Computed values

crystal  space group  case  functional  remark  result
AgSn2TeSe3  R-3m, no. 166  Va_Ag (q = 0) center, pure-element reservoirs, 28-atom supercell  HSE06  doubtful: it includes the strain energy of another functional's geometry  formation energy E_f -0.11 eV
RhAuIn4  P4/mmm  -  HSEsol  -  calculated electronic band gap 0.00 eV
MoRu5Co  P3m1, no. 156  -  GGA-PBEsol  -  ΔHf 0.07 eV/atom
Zr2Pt2AlBi  I-42d  -  optB88-vdW  doubtful  direction-averaged hole mass mh (harmonic mean) 1.496 m₀